Computed values

When pyridine adsorbed on bare monoclinic HfO2(-111) (coverage 0.76 per nm², intact) is calculated with RPA+rSE@PBEsol//r2SCAN+rVV10 (remark: not checked against measurements), the adsorption energy (negative if bound) is -1.55 eV.

We ran r2SCAN with half a core hole on an O atom (neighbours Zn at 1.98 Å (which has 4 O), In at 2.10 Å (5 O), In at 2.13 Å (5 O), In at 2.40 Å (6 O)) in a-In-Zn-O (cation ratio In:Zn = 1:3) (quenched structure 1, no defects, broadening of 1 eV, energy axis shifted so the ZnO peak matches experiment) (remark: not checked against measurements; a learned potential made the glass) and found that its peak cross-section of the O K-edge absorption (1st of 2 peaks) is 0.70 Mb and its peak cross-section of the O K-edge absorption (2nd of 2 peaks) is 1.48 Mb.

We ran PBE0-D3(BJ)//ωB97X-D3(BJ) on gaseous RuS2⁻ (quartet, anion of: ruthenium disulfide) (remark: a ground state's spin is unsure) and found that its electronic energy of the doublet relative to the quartet is 0.20 eV.

When the gas-phase protolysis Al(CH3CH(CH3)O)(CH3)2 + HCl → Al(CH3)2Cl + CH3CH(CH3)OH is calculated with PW6B95-D3(BJ)//ωB97X-D3(BJ), the reaction enthalpy at 298 K is -29.0 kJ/mol.

We ran scalar-relativistic LDA on the Tc + Cs system (two neutral atoms in free space) (for the lowest-energy unrestricted determinant found) (remark: unlike r2SCAN's) and found that its net number of unpaired spins (0.5 Å apart) is 2, its net number of unpaired spins (1.8 Å apart) is 2, its net number of unpaired spins (2 Å apart) is 2 and its net number of unpaired spins (2.4 Å apart) is 2.

We ran CCSD(T)//ωB97X-D3(BJ) on the homogeneous gas reaction in which RhCl3 and BH3 swap ligands to yield RhHCl2 and BH2Cl (remark: not checked against measurements; a ground state's spin is unsure; part of the path wasn't followed, so the barrier may be higher; its basis overbinds saddles with such heavy atoms, so the barrier is probably too low) and found that its transition-state enthalpy at 298 K (relative to the separated reactants, singlet path, step 1 of 2) is -139.1 kJ/mol.

We ran harmonic transition-state theory on rev-vdW-DF2 on the formation of Mo(CO)3* and N* from MoN(CO)3* on the Mo/N-terminated β-Mo2N(001) slab (remark: this method missed its lab check on barriers) and found that its log10 of the forward rate constant in s⁻¹ (200 °C) is 8.4, its log10 of the forward rate constant in s⁻¹ (300 °C) is 9.3, its log10 of the forward rate constant in s⁻¹ (400 °C) is 9.9 and its log10 of the backward rate constant in s⁻¹ (300 °C, per site at unit coverages) is 7.5.

We ran HSE06-D3(BJ)//r2SCAN+rVV10 on the reaction MoO2Cl* + H2 → (MoO2Cl·H2)* (with its H-H bond parted) on hydroxylated monoclinic ZrO2(-111), with 4.5 bridging OH per nm², carrying the product of O-H* + MoO2Cl2 → O-MoO2Cl* + HCl (slab cell with a surface area of 1.33 nm²) (remark: not checked against measurements; a structure isn't fully relaxed; the precursor's own reaction is doubtful) and found that its reaction energy (from the separated reactants to the adsorbed products) is -0.54 eV.

We ran r2SCAN molecular dynamics on the recoil ejection of Cl from the surface of initially clean Cu(111) surface with Cl at a coverage of 1.5 × 10¹⁴ cm⁻² (PKA: outermost Cl with 3 Cl–Cu bonds to the surface, E_PKA = 3.672 eV, direction: outward normal, cell: 0.66 nm², temperature: 0 K, one trajectory) and found that its greatest force pulling the Cl back is 1.85 eV/Å, its rise of the Cl at the greatest force is 0.76 Å, its angle of its flight from the normal (as the Cl comes clear) is 0 degrees, its kinetic energy of its lateral motion (as the Cl comes clear) is 0.00 eV, its kinetic energy of the slab (as the Cl comes clear) is 0.05 eV and its largest displacement in the slab (as the Cl comes clear) is 0.13 Å.

When gaseous Mg(NH2)(NEt2) (name: amido(diethylamido)magnesium) is calculated with ωB97M-V//ωB97X-D3(BJ) (remark: not checked against measurements), the vertical ionization energy is 7.33 eV, the adiabatic ionization energy is 7.07 eV, the adiabatic electron affinity is 0.03 eV and the anion vertical detachment energy is 0.72 eV.

We ran transition-state theory on optB88-vdW//r2SCAN+rVV10 on the reaction Ru(dmbd)(CO)3 → Ru(dmbd)(CO)2* + CO* (Ru(dmbd)(CO)3 = tricarbonyl(2,3-dimethylbutadiene)ruthenium) at a full inhibitor layer of butylphosphonic acid (bound by BuPO3H2 → PC4H10O3* + ½ H2; 5.7 per nm²) on clean Ru(0001) (surface cell area 1.57 nm², p = 10 Pa) (remark: not checked against measurements; a surface atom is drawn up, over an unknown barrier; from a constrained structure, not a true saddle; includes a rearrangement of the surface; other bonds change too; the reference layer relaxed to a lower form; the top may be a constrained point on the way into the layer; with estimated vibrations) and found that its Arrhenius activation energy of the reaction from the adsorbed state (250 °C) is 5.69 eV, its log10 of the rate constant of the reaction from the adsorbed state in s⁻¹ (250 °C) is -43.1 and its log10 of the reaction probability per collision (250 °C) is -55.0.

When GeCl4 adsorbed on H/Si(100)-(2×1) at one H per dimer atom (surface cell area 1.18 nm², p = 10 Pa) is calculated with transition-state theory on optB88-vdW//r2SCAN+rVV10 (remark: not checked against measurements), the log10 of the equilibrium fractional coverage by the intact molecule, ignoring reactions (250 °C) is -8.3.

When gaseous Si(CF3)Cl3 is calculated with PBE0-D3(BJ), the Si-C distance (centre to ligand) is 1.930 Å, the Si-Cl distance (centre to ligand) is 2.018 Å, the intrinsic atomic orbital charge on the central Si is 1.09 e and the Bader charge on the central Si is 2.91 e.

We ran optB88-vdW//rev-vdW-DF2 on the reaction MoO2F* → MoO2* + F* on Mo(110) precovered with 16.9 Si per nm² (1.12 nm² cell) (remark: the same calculation in rev-vdW-DF2 missed its lab check on clean surfaces' barriers; the barrier may be too high, as the path starts above the reactants' lowest state) and found that its reverse activation barrier from the separately adsorbed products is 1.14 eV and its energy of the transition state less that on the clean surface, both relative to the gas is 2.11 eV.

When F on O's site in amorphous Ga2O3 (mean over sites) is calculated with HSE06 (relaxed in HSE06) (remark: a learned potential made the glass; not checked against measurements), the transition level below conduction band (+1/-1) is 0.06 eV.

We ran DFT-r2SCAN on an O atom (bonded to 1 In, 1 Ga and 2 Zn; 3.35 Å from the defect) at interstitial H (charge +1; as a hydroxyl; nearest metals Ga at 2.4 Å, Zn at 2.6 Å, Ga at 2.6 Å, Ga at 3.1 Å and Zn at 3.1 Å) in amorphous InGaZnO4 (remark: such values missed their lab check; a learned potential made the glass) and found that its quadrupole coupling C_Q of ¹⁷O is 2.98 MHz and its field-gradient asymmetry η is 0.06.